Relaxed structures from a DFT study of Y on Ga's site at the perfect basal screw dislocation in GaN (P63mc)

They can include metastable forms and reference structures, such as a clean host or a free molecule. Learned potentials proposed many of the starting structures, and made any amorphous part.

The defect in the perfect supercell (Ga287N288Y, charge -2), relaxed in r2SCAN:
576
Lattice="16.5425 -15.5511 0 16.5425 15.5511 0 0 0 12.7345" pbc="T T T"
N 18.382 -13.421 0
Ga 14.702 -12.965 0
N 14.704 -11.009 0
N 20.238 -10.975 0
Ga 12.865 -10.372 0
Ga 18.381 -10.377 0
N 12.865 -8.419 0
N 18.381 -8.417 0
N 23.895 -8.418 0
Ga 9.192 -7.782 0
Ga 14.701 -7.774 0
Ga 20.218 -7.78 0
N 9.195 -5.829 0
N 14.705 -5.822 0
N 20.218 -5.826 0
N 25.731 -5.828 0
Ga 7.357 -5.192 0
Ga 12.867 -5.187 0
Ga 18.381 -5.188 0
Ga 23.894 -5.187 0
N 7.359 -3.239 0
N 12.869 -3.235 0
N 18.38 -3.235 0
N 23.891 -3.235 0
N 29.399 -3.238 0
Ga 3.747 -2.639 0
Ga 9.199 -2.599 0
Ga 14.707 -2.597 0
Ga 20.217 -2.596 0
Ga 25.728 -2.598 0
N 3.928 -0.723 0
N 9.21 -0.646 0
N 14.709 -0.644 0
N 20.217 -0.643 0
N 25.725 -0.645 0
N 31.243 -0.645 0
Y 1.845 -0.072 0
Ga 7.375 -0.01 0
Ga 12.873 -0.005 0
Ga 18.38 -0.005 0
Ga 23.889 -0.005 0
Ga 29.398 -0.007 0
N 7.358 1.946 0
N 12.869 1.948 0
N 18.38 1.948 0
N 23.891 1.948 0
N 29.405 1.947 0
Ga 3.7 2.633 0
Ga 9.196 2.585 0
Ga 14.707 2.587 0
Ga 20.217 2.587 0
Ga 25.729 2.586 0
N 9.193 4.539 0
N 14.706 4.541 0
N 20.218 4.54 0
N 25.732 4.539 0
Ga 7.355 5.18 0
Ga 12.866 5.176 0
Ga 18.381 5.18 0
Ga 23.895 5.176 0
N 12.864 7.127 0
N 18.381 7.133 0
N 23.897 7.128 0
Ga 9.19 7.77 0
Ga 14.701 7.762 0
Ga 20.216 7.775 0
N 14.696 9.711 0
N 20.217 9.734 0
Ga 12.861 10.36 0
Ga 18.381 10.391 0
N 18.383 12.383 0
Ga 14.697 12.947 0
N 15.618 -13.603 1.595
Ga 17.449 -12.918 1.609
N 11.946 -11.011 1.592
N 17.452 -10.974 1.607
Ga 15.614 -10.358 1.595
Ga 21.146 -10.358 1.598
N 10.11 -8.421 1.592
N 15.619 -8.409 1.592
N 21.14 -8.409 1.595
Ga 11.947 -7.781 1.592
Ga 17.462 -7.78 1.591
Ga 22.978 -7.777 1.592
N 6.442 -5.836 1.593
N 11.95 -5.828 1.592
N 17.462 -5.825 1.592
N 22.976 -5.825 1.592
Ga 10.112 -5.19 1.592
Ga 15.624 -5.188 1.592
Ga 21.137 -5.188 1.591
Ga 26.648 -5.19 1.592
N 4.618 -3.261 1.612
N 10.115 -3.237 1.592
N 15.625 -3.235 1.592
N 21.136 -3.235 1.591
N 26.645 -3.237 1.592
Ga 6.452 -2.602 1.599
Ga 11.952 -2.597 1.592
Ga 17.462 -2.596 1.591
Ga 22.973 -2.597 1.592
Ga 28.482 -2.599 1.593
N 6.496 -0.65 1.616
N 11.957 -0.644 1.593
N 17.463 -0.643 1.592
N 22.971 -0.644 1.591
N 28.478 -0.645 1.592
Ga 4.672 -0.012 1.614
Ga 10.121 -0.006 1.594
Ga 15.626 -0.005 1.592
Ga 21.135 -0.005 1.591
Ga 26.642 -0.006 1.591
Ga 32.107 -0.011 1.639
N 4.604 1.948 1.592
N 10.114 1.947 1.592
N 15.625 1.948 1.591
N 21.136 1.948 1.591
N 26.647 1.947 1.591
Ga 6.444 2.589 1.594
Ga 11.951 2.586 1.592
Ga 17.462 2.587 1.591
Ga 22.973 2.586 1.591
Ga 28.485 2.587 1.591
N 6.438 4.542 1.594
N 11.948 4.538 1.592
N 17.462 4.54 1.591
N 22.975 4.539 1.592
Ga 10.111 5.178 1.592
Ga 15.625 5.179 1.592
Ga 21.137 5.179 1.591
Ga 26.651 5.178 1.592
N 10.108 7.131 1.592
N 15.625 7.132 1.592
N 21.138 7.132 1.589
Ga 11.946 7.768 1.592
Ga 17.463 7.775 1.589
Ga 22.98 7.764 1.592
N 11.943 9.721 1.592
N 17.462 9.734 1.588
Ga 15.61 10.345 1.593
Ga 21.147 10.345 1.601
N 15.594 12.291 1.596
Ga 17.427 12.913 1.647
N 0.794 -0.722 1.794
N 18.379 -13.603 3.185
Ga 14.696 -12.962 3.188
N 14.699 -11.009 3.186
N 20.218 -11.009 3.183
Ga 12.862 -10.372 3.185
Ga 18.382 -10.358 3.191
N 12.865 -8.419 3.184
N 18.383 -8.408 3.187
N 23.895 -8.419 3.184
Ga 9.192 -7.783 3.184
Ga 14.703 -7.776 3.185
Ga 20.22 -7.773 3.186
N 9.195 -5.83 3.185
N 14.705 -5.824 3.185
N 20.219 -5.822 3.185
N 25.73 -5.829 3.184
Ga 7.358 -5.193 3.186
Ga 12.868 -5.188 3.184
Ga 18.38 -5.187 3.183
Ga 23.893 -5.188 3.184
N 7.366 -3.242 3.19
N 12.87 -3.236 3.184
N 18.38 -3.234 3.183
N 23.89 -3.236 3.184
N 29.394 -3.242 3.187
Ga 3.68 -2.604 3.185
Ga 9.201 -2.599 3.187
Ga 14.707 -2.597 3.184
Ga 20.217 -2.597 3.183
Ga 25.727 -2.598 3.184
N 3.677 -0.645 3.178
N 9.216 -0.647 3.192
N 14.71 -0.644 3.184
N 20.217 -0.644 3.183
N 25.724 -0.644 3.183
N 31.192 -0.65 3.216
Ga 1.823 -0.011 3.244
Ga 7.386 -0.003 3.201
Ga 12.873 -0.005 3.184
Ga 18.381 -0.005 3.183
Ga 23.888 -0.005 3.183
Ga 29.373 -0.003 3.196
N 7.361 1.95 3.188
N 12.869 1.948 3.184
N 18.38 1.948 3.183
N 23.891 1.948 3.183
N 29.399 1.95 3.186
Ga 3.678 2.586 3.182
Ga 9.198 2.588 3.185
Ga 14.707 2.587 3.183
Ga 20.217 2.587 3.183
Ga 25.729 2.586 3.183
N 9.194 4.541 3.185
N 14.705 4.539 3.183
N 20.218 4.541 3.183
N 25.732 4.539 3.184
Ga 7.356 5.179 3.185
Ga 12.867 5.177 3.184
Ga 18.38 5.178 3.183
Ga 23.894 5.177 3.184
N 12.864 7.129 3.183
N 18.379 7.132 3.182
N 23.896 7.129 3.185
Ga 9.19 7.77 3.184
Ga 14.702 7.764 3.186
Ga 20.22 7.762 3.186
N 14.698 9.715 3.188
N 20.223 9.711 3.189
Ga 18.385 10.345 3.193
Ga 12.86 10.358 3.185
N 18.391 12.29 3.205
Ga 14.687 12.95 3.191
N 15.621 -13.605 4.775
Ga 17.459 -12.96 4.778
N 11.944 -11.01 4.777
N 17.46 -11.008 4.777
Ga 15.621 -10.37 4.776
Ga 21.138 -10.372 4.775
N 10.109 -8.42 4.776
N 15.623 -8.417 4.775
N 21.138 -8.418 4.776
Ga 11.947 -7.781 4.776
Ga 17.461 -7.776 4.777
Ga 22.976 -7.78 4.776
N 6.436 -5.831 4.776
N 11.95 -5.828 4.776
N 17.462 -5.824 4.776
N 22.974 -5.827 4.775
Ga 10.113 -5.191 4.777
Ga 15.624 -5.187 4.776
Ga 21.137 -5.187 4.776
Ga 26.648 -5.191 4.776
N 4.601 -3.238 4.777
N 10.118 -3.238 4.778
N 15.626 -3.234 4.775
N 21.135 -3.234 4.775
N 26.642 -3.238 4.776
Ga 6.44 -2.6 4.776
Ga 11.954 -2.598 4.777
Ga 17.463 -2.596 4.775
Ga 22.972 -2.597 4.775
Ga 28.478 -2.599 4.778
N 0.908 -0.651 4.815
N 6.442 -0.645 4.777
N 11.96 -0.645 4.778
N 17.464 -0.643 4.775
N 22.97 -0.644 4.774
N 28.464 -0.647 4.784
Ga 4.603 -0.007 4.776
Ga 10.125 -0.005 4.781
Ga 15.627 -0.005 4.775
Ga 21.134 -0.005 4.774
Ga 26.634 -0.005 4.779
Ga 32.154 -0.011 4.783
N 4.598 1.947 4.775
N 10.116 1.948 4.777
N 15.625 1.948 4.775
N 21.135 1.948 4.774
N 26.644 1.948 4.776
Ga 6.437 2.587 4.776
Ga 11.952 2.587 4.776
Ga 17.463 2.586 4.775
Ga 22.973 2.586 4.775
Ga 28.482 2.588 4.777
N 6.434 4.54 4.776
N 11.949 4.539 4.776
N 17.462 4.539 4.775
N 22.975 4.538 4.776
Ga 10.111 5.178 4.776
Ga 15.624 5.175 4.776
Ga 21.138 5.175 4.776
Ga 26.649 5.178 4.776
N 10.108 7.131 4.776
N 15.622 7.127 4.776
N 21.139 7.127 4.777
Ga 11.946 7.768 4.776
Ga 17.46 7.763 4.777
Ga 22.977 7.768 4.776
N 11.943 9.72 4.777
N 17.458 9.714 4.779
Ga 15.621 10.358 4.776
Ga 21.141 10.359 4.777
N 15.62 12.312 4.776
Ga 17.46 12.949 4.784
N 18.383 -13.598 6.367
Ga 14.7 -12.966 6.367
N 14.702 -11.012 6.367
N 20.22 -11.01 6.367
Ga 12.865 -10.372 6.367
Ga 18.381 -10.37 6.367
N 12.867 -8.419 6.367
N 18.381 -8.417 6.367
N 23.894 -8.42 6.367
Ga 9.19 -7.782 6.367
Ga 14.704 -7.78 6.367
Ga 20.219 -7.779 6.367
N 9.193 -5.829 6.367
N 14.706 -5.827 6.367
N 20.218 -5.826 6.367
N 25.729 -5.829 6.367
Ga 7.356 -5.191 6.367
Ga 12.869 -5.189 6.367
Ga 18.381 -5.186 6.367
Ga 23.892 -5.189 6.367
N 7.359 -3.238 6.367
N 12.873 -3.237 6.367
N 18.38 -3.234 6.367
N 23.887 -3.237 6.367
N 29.402 -3.238 6.367
Ga 3.679 -2.6 6.367
Ga 9.197 -2.598 6.367
Ga 14.709 -2.596 6.367
Ga 20.217 -2.596 6.367
Ga 25.724 -2.598 6.367
N 3.681 -0.645 6.367
N 9.198 -0.645 6.367
N 14.712 -0.644 6.367
N 20.217 -0.643 6.367
N 25.716 -0.646 6.367
N 31.229 -0.647 6.367
Ga 1.843 0 6.367
Ga 7.36 -0.006 6.367
Ga 12.877 -0.005 6.367
Ga 18.381 -0.005 6.367
Ga 23.883 -0.005 6.367
Ga 29.394 -0.007 6.367
N 7.356 1.948 6.367
N 12.871 1.948 6.367
N 18.38 1.948 6.367
N 23.889 1.948 6.367
N 29.403 1.947 6.367
Ga 3.679 2.588 6.367
Ga 9.194 2.587 6.367
Ga 14.708 2.586 6.367
Ga 20.218 2.585 6.367
Ga 25.726 2.588 6.367
N 9.191 4.54 6.367
N 14.705 4.538 6.367
N 20.219 4.537 6.367
N 25.73 4.54 6.367
Ga 7.353 5.179 6.367
Ga 12.868 5.178 6.367
Ga 18.381 5.175 6.367
Ga 23.893 5.177 6.367
N 12.866 7.13 6.367
N 18.382 7.127 6.367
N 23.895 7.13 6.367
Ga 9.189 7.769 6.367
Ga 14.703 7.768 6.367
Ga 20.22 7.766 6.367
N 14.701 9.721 6.367
N 20.22 9.719 6.367
Ga 12.863 10.359 6.367
Ga 18.381 10.355 6.367
N 18.385 12.305 6.367
Ga 14.697 12.951 6.367
N 0.908 -0.651 7.919
Ga 17.46 12.949 7.95
N 15.621 -13.605 7.959
Ga 17.459 -12.96 7.956
N 11.944 -11.01 7.958
N 17.46 -11.008 7.957
Ga 15.621 -10.37 7.958
Ga 21.139 -10.372 7.959
N 10.109 -8.42 7.958
N 15.623 -8.417 7.959
N 21.138 -8.418 7.958
Ga 11.947 -7.781 7.958
Ga 17.461 -7.776 7.957
Ga 22.976 -7.78 7.959
N 6.436 -5.831 7.958
N 11.95 -5.828 7.959
N 17.462 -5.824 7.958
N 22.974 -5.827 7.959
Ga 10.113 -5.191 7.958
Ga 15.624 -5.187 7.959
Ga 21.137 -5.187 7.958
Ga 26.648 -5.191 7.958
N 4.601 -3.238 7.957
N 10.118 -3.238 7.956
N 15.626 -3.234 7.959
N 21.135 -3.234 7.959
N 26.642 -3.238 7.957
Ga 6.44 -2.6 7.958
Ga 11.954 -2.598 7.958
Ga 17.463 -2.596 7.959
Ga 22.972 -2.597 7.959
Ga 28.478 -2.599 7.956
N 6.442 -0.645 7.958
N 11.96 -0.645 7.957
N 17.464 -0.643 7.96
N 22.97 -0.644 7.96
N 28.464 -0.647 7.95
Ga 4.603 -0.007 7.959
Ga 10.125 -0.005 7.954
Ga 15.627 -0.005 7.96
Ga 21.134 -0.005 7.96
Ga 26.634 -0.005 7.955
Ga 32.154 -0.011 7.952
N 4.598 1.947 7.959
N 10.116 1.948 7.957
N 15.625 1.948 7.959
N 21.135 1.948 7.96
N 26.644 1.948 7.958
Ga 6.437 2.587 7.958
Ga 11.952 2.587 7.958
Ga 17.463 2.586 7.959
Ga 22.973 2.586 7.959
Ga 28.482 2.588 7.957
N 6.434 4.54 7.959
N 11.949 4.539 7.959
N 17.462 4.539 7.96
N 22.975 4.538 7.959
Ga 10.111 5.178 7.958
Ga 15.624 5.175 7.959
Ga 21.138 5.175 7.959
Ga 26.649 5.178 7.959
N 10.109 7.131 7.958
N 15.622 7.127 7.957
N 21.139 7.127 7.957
Ga 11.946 7.768 7.958
Ga 17.46 7.763 7.957
Ga 22.977 7.768 7.959
N 11.943 9.72 7.958
N 17.458 9.714 7.956
Ga 15.621 10.358 7.958
Ga 21.141 10.359 7.957
N 15.62 12.312 7.958
N 18.379 -13.603 9.549
Ga 14.696 -12.962 9.547
N 14.699 -11.009 9.549
Ga 12.862 -10.372 9.55
Ga 18.382 -10.358 9.543
N 18.383 -8.408 9.547
Ga 14.703 -7.777 9.549
Ga 20.22 -7.773 9.548
Ga 7.358 -5.193 9.549
N 7.366 -3.242 9.544
N 29.394 -3.242 9.547
Ga 3.68 -2.604 9.549
Ga 9.201 -2.599 9.547
N 9.216 -0.647 9.543
N 31.192 -0.65 9.519
Ga 1.823 -0.011 9.491
Ga 7.386 -0.003 9.533
Ga 29.374 -0.003 9.538
N 7.361 1.95 9.546
N 29.399 1.95 9.548
Ga 9.198 2.588 9.549
Ga 7.356 5.179 9.549
N 23.896 7.129 9.55
Ga 14.702 7.764 9.548
Ga 20.22 7.762 9.549
N 14.698 9.715 9.546
N 20.223 9.711 9.546
Ga 18.385 10.345 9.542
Ga 12.86 10.358 9.549
N 18.391 12.29 9.529
Ga 14.687 12.95 9.544
N 20.219 -11.009 9.552
N 12.865 -8.419 9.55
N 23.895 -8.419 9.55
Ga 9.192 -7.783 9.55
N 9.195 -5.83 9.55
N 14.705 -5.824 9.55
N 20.219 -5.822 9.55
N 25.73 -5.829 9.551
Ga 12.868 -5.188 9.551
Ga 18.38 -5.187 9.551
Ga 23.893 -5.188 9.55
N 12.87 -3.236 9.55
N 18.38 -3.234 9.551
N 23.89 -3.236 9.55
Ga 14.707 -2.597 9.551
Ga 20.217 -2.597 9.551
Ga 25.727 -2.598 9.55
N 3.677 -0.645 9.556
N 14.71 -0.644 9.551
N 20.217 -0.644 9.552
N 25.724 -0.644 9.552
Ga 12.873 -0.005 9.55
Ga 18.381 -0.005 9.552
Ga 23.888 -0.005 9.552
N 12.869 1.948 9.55
N 18.38 1.948 9.551
N 23.891 1.948 9.551
Ga 3.678 2.586 9.552
Ga 14.707 2.587 9.551
Ga 20.217 2.587 9.551
Ga 25.729 2.586 9.551
N 9.194 4.541 9.55
N 14.705 4.539 9.552
N 20.218 4.541 9.552
N 25.732 4.539 9.551
Ga 12.867 5.177 9.551
Ga 18.38 5.178 9.552
Ga 23.894 5.177 9.551
N 12.864 7.129 9.551
N 18.379 7.132 9.552
Ga 9.19 7.77 9.55
N 0.793 -0.722 10.94
N 15.618 -13.603 11.139
Ga 17.45 -12.918 11.126
N 11.946 -11.011 11.143
N 17.452 -10.974 11.128
Ga 15.614 -10.358 11.14
Ga 21.146 -10.358 11.136
N 10.11 -8.42 11.142
N 15.619 -8.409 11.142
N 21.14 -8.409 11.139
Ga 11.947 -7.781 11.142
Ga 17.462 -7.78 11.143
Ga 22.978 -7.777 11.142
N 6.442 -5.836 11.142
N 11.95 -5.828 11.143
N 17.462 -5.825 11.143
N 22.976 -5.825 11.143
Ga 10.112 -5.19 11.142
Ga 15.624 -5.188 11.142
Ga 21.137 -5.188 11.143
Ga 26.648 -5.19 11.142
N 4.618 -3.261 11.122
N 10.115 -3.237 11.142
N 15.625 -3.235 11.142
N 21.136 -3.235 11.143
N 26.645 -3.237 11.142
Ga 6.452 -2.602 11.135
Ga 11.952 -2.597 11.142
Ga 17.462 -2.596 11.143
Ga 22.973 -2.597 11.143
Ga 28.482 -2.599 11.141
N 6.496 -0.649 11.118
N 11.957 -0.644 11.142
N 17.463 -0.643 11.143
N 22.971 -0.644 11.143
N 28.478 -0.645 11.143
Ga 4.672 -0.011 11.121
Ga 10.121 -0.006 11.141
Ga 15.626 -0.005 11.143
Ga 21.135 -0.005 11.143
Ga 26.642 -0.006 11.143
Ga 32.107 -0.011 11.096
N 4.604 1.948 11.142
N 10.114 1.947 11.142
N 15.625 1.948 11.143
N 21.136 1.948 11.143
N 26.647 1.947 11.143
Ga 6.444 2.589 11.14
Ga 11.951 2.586 11.142
Ga 17.462 2.587 11.143
Ga 22.973 2.586 11.143
Ga 28.485 2.587 11.143
N 6.438 4.542 11.141
N 11.948 4.538 11.143
N 17.462 4.54 11.143
N 22.975 4.539 11.143
Ga 10.111 5.178 11.143
Ga 15.625 5.179 11.142
Ga 21.137 5.179 11.144
Ga 26.651 5.178 11.143
N 10.108 7.131 11.142
N 15.625 7.132 11.142
N 21.138 7.132 11.145
Ga 11.946 7.768 11.143
Ga 17.463 7.775 11.145
Ga 22.98 7.764 11.143
N 11.943 9.721 11.143
N 17.462 9.734 11.146
Ga 15.61 10.345 11.142
Ga 21.147 10.345 11.133
N 15.594 12.29 11.138
Ga 17.427 12.913 11.087
